DFT results

| Formula | Space group | Case | Method | Remark | Surface energy [J/m2] |
|---|---|---|---|---|---|
| (001) monoclinic Ni₂Co₅ surface | C2/m, monoclinic | 10.8-Å-thick slab | r²SCAN | - | 2.66 |
| (100) tetragonal WGaInO₆ surface | P4̄2₁m, tetragonal | 7.0-Å-thick slab | mBEEF | doubtful: it includes the strain energy of another functional's geometry | 0.82 |
| Y3PtIn3Sn2 | P-62m | (10-10) surface, 19.5 Å film | MACE-MPA-0 (machine-learned potential) | - | 0.76 |
| Ti5CrN6 | C2/m | (010) surface, 8.9 Å film | HSE | not the ground state; doubtful: it includes the strain energy of another functional's geometry | 2.82 |